When CdHgZn2P2BrCl in Cm is calculated with PBEsol, the ΔE<sub>mix</sub> vs. Pmm2 CdHgZn<sub>2</sub>P<sub>2</sub>Br<sub>2</sub> and Pmm2 CdHgZn<sub>2</sub>P<sub>2</sub>Cl<sub>2</sub> is 1.288 meV/atom.

When Cd2Hg2Zn4P4Br3Cl in Fmm2 is calculated with HSE03 (remark: doubtful: it includes the strain energy of another functional's geometry), the ΔE<sub>mix</sub> vs. Pmm2 CdHgZn<sub>2</sub>P<sub>2</sub>Br<sub>2</sub> and Pmm2 CdHgZn<sub>2</sub>P<sub>2</sub>Cl<sub>2</sub> is 0.627 meV/atom.